## Zn2GaAl3O8 (space group No. 8), -3% uniaxial strain along [001], other dimensions held
HSE06@PBE results
computed bandgap: 4.17 eV

## Ta3CrO8 (space group No. 71)
SevenNet-l3i5 (machine-learned potential) results
V/N: 12.1 Å^3/atom